Compound	Symmetry	System	Theory	Remark	Result
silicon carbide	F-43m, No. 216	substitutional S on the C site at the (111) extrinsic stacking fault, charge 0	r2SCAN	not checked against measurements; the charge may not stay on the guest	E_seg at the site nearest the fault plane, negative for binding 0.794 eV; minimum segregation energy among sites near the fault, negative if attractive 0.523 eV; change in fault energy per 1% of sites, estimated for a dilute random solid solution 53.1 mJ/m²
polar orthorhombic (Pca21) ZrO2	-	(001) film at +3% biaxial strain, uniform polarization reversal with oxygen crossing the cation planes, through Pbcm	r2SCAN+rVV10	-	cell volume per cation at the saddle point 33.96 Å³; calculated electronic band gap (at the transition state) 3.69 eV
amorphous TiO2 surface with an OH density of 4.1 nm⁻²	-	reaction O-[C3H9Si]* + HfCl4 → O-HfCl3* + [C3H9Si]Cl at a full inhibitor layer of (dimethylamino)trimethylsilane (bound by SiMe3(NMe2) + H* → SiC3H9* + C2H7N; 3.4 per nm²), 1.46 nm² cell, gas at 10 Pa	transition-state theory on rev-vdW-DF2//r2SCAN+rVV10	not checked against measurements; from a constrained structure, not a true saddle; includes a rearrangement of the surface; one patch of a glass that a learned potential made; the top may be a constrained point on the way into the layer; with estimated vibrations	log10(r_net / s⁻¹) per site at 150 °C, competing reactions neglected -4.3; log10(r_net / s⁻¹) per site at 250 °C, competing reactions neglected -3.6; log10(r_net / s⁻¹) per site at 350 °C, competing reactions neglected -3.1
dissociation step *CH3C(C)C(C)CH → *CH3CC + *CHCC on the (10-11) facet of Ru	-	-	r2SCAN+rVV10//rev-vdW-DF2	the same calculation in rev-vdW-DF2 missed its lab check	activation energy from the adsorbed reactant 0.83 eV